DFT results

bare Ru(0001), reaction [C12H28NSi]* + Ru(EtCp)2 → EtCp* + [C12H28NSi]Ru(EtCp)* (Ru(EtCp)2 = bis(ethylcyclopentadienyl)ruthenium) at a full inhibitor layer of (dimethylamino)dimethyl(octyl)silane (bound by SiMe2(nOct)(NMe2) → SiC12H28N* + ½ H2; 1.9 per nm²), less one molecule per cell,, 1.57 nm² cell, gas at 10 Pa / transition-state theory on rev-vdW-DF2//r2SCAN+rVV10 (remark: not checked against measurements; a structure isn't fully relaxed; from a constrained structure, not a true saddle; the reference layer relaxed to a lower form; with estimated vibrations) / log10 of the rate constant of the reaction from the adsorbed state in s⁻¹ (250 °C): -26.2
bare W(110), reaction [C4H9S]* + MoF6 → F* + [C4H9S]MoF5* at a full inhibitor layer of butanethiol (bound by BuSH → C4H9S* + ½ H2; 6.1 per nm²), 1.48 nm² cell / rev-vdW-DF2//r2SCAN+rVV10 (remark: not checked against measurements) / reaction energy (from the separated reactants to the adsorbed products): -0.02 eV / reaction energy (from the separated reactants to the separated products): 1.73 eV